{"formula": "K2Cd2OTe2", "sg": "I4/mmm", "xc": "PBEsol", "computed band gap [eV]": 1.14}
{"formula": "TaNb5WBi", "sg": "Pmm2", "xc": "r2SCAN", "magnetic moment [μB per atom]": 0.00}
{"formula": "LiNbO3-type OsLiO₃", "sg": "R3c, #161", "xc": "r2SCAN", "density [g/cm³]": 8.33, "energy above competing phases [meV/atom]": -31, "cohesive energy [eV/atom]": 5.16}
{"formula": "TaAlO₄", "sg": "I4₁/a, #88", "experimental value": "TaAlO4 (alumotantite, Pbcn): density = 7.47 g/cm³", "xc": "PBEsol", "density [g/cm³]": 7.88, "energy above competing phases [meV/atom]": 42}
{"formula": "ZnLu₂S₄", "sg": "Fd3̄m, #227", "xc": "r2SCAN", "density [g/cm³]": 5.76, "energy above competing phases [meV/atom]": 24, "cohesive energy [eV/atom]": 5.05}
{"formula": "VBSeS₃", "sg": "C2/m, #12", "xc": "r2SCAN+rVV10", "density [g/cm³]": 3.72, "energy above competing phases [meV/atom]": 76, "cohesive energy [eV/atom]": 4.51, "states at Fermi level [per eV per atom]": 0.24}
{"formula": "SnSr₄O₅", "sg": "P2₁, #4", "xc": "r2SCAN", "volume [Å³ per atom]": 17.2}
{"formula": "In₅Ru₂Mg₃", "sg": "P1, #1", "xc": "r2SCAN", "volume [Å³ per atom]": 20.9}
{"formula": "IrLa₂O₄", "sg": "C2/m, #12", "xc": "r2SCAN", "volume [Å³ per atom]": 15.3}
{"formula": "NiCuF₇", "sg": "P1̄, #2", "xc": "r2SCAN", "lead of parallel spins over the best other order [meV per magnetic atom]": -10}
{"formula": "AgCo2InTe6", "sg": "P21/c", "xc": "r2SCAN+rVV10", "volume [Å³ per atom]": 27.4}
{"formula": "CaTlF₅", "sg": "C2/c, #15", "xc": "r2SCAN+rVV10", "magnetic moment [μB per atom]": 0.00}
{"formula": "Ir₂CoS₅", "sg": "P2₁/m, #11", "case": "NM calculation", "xc": "r2SCAN+rVV10", "computed band gap [eV]": 0.00}
{"formula": "RuFeMnO₆(0001)", "sg": "P312, #149", "xc": "r2SCAN+U", "ionization energy [eV]": 7.57}
{"formula": "La2WO5", "sg": "P4/nmm", "xc": "r2SCAN", "formation energy [eV per atom]": -2.94}
{"formula": "Al₂NiFe", "sg": "Fm3̄m, #225", "xc": "r2SCAN", "computed band gap [eV]": 0.00}
{"formula": "Al₂FeGe", "sg": "I4mm, #107", "xc": "r2SCAN", "density [g/cm³]": 4.54, "energy above competing phases [meV/atom]": 205, "cohesive energy [eV/atom]": 3.92, "states at Fermi level [per eV per atom]": 0.33}
{"formula": "Mn(SH)Br", "sg": "P3m1", "xc": "r2SCAN+rVV10", "formation energy [eV per atom]": -0.78}
{"formula": "In₂CaTe₄", "sg": "P4/nbm, #125", "xc": "r2SCAN+rVV10", "formation energy [eV per atom]": -0.81}
{"formula": "ScAgSrTe₃", "sg": "Cmcm, #63", "xc": "r2SCAN+rVV10", "magnetic moment [μB per atom]": 0.00}
{"formula": "Mg₂As₂O₇", "sg": "Fd3̄m, #227", "xc": "r2SCAN", "formation energy [eV per atom]": -1.92}
{"formula": "BaCaB4C4", "sg": "P4/mbm", "xc": "r2SCAN", "formation energy [eV per atom]": -0.35}
{"formula": "V₄PoTe₃", "sg": "Pmm2, #25", "xc": "r2SCAN+rVV10", "formation energy [eV per atom]": -0.55}
{"formula": "ordered Sn₀.₂₅Ge₀.₂₅Si₀.₅", "sg": "P1̄, #2", "xc": "r2SCAN", "volume [Å³ per atom]": 24.4}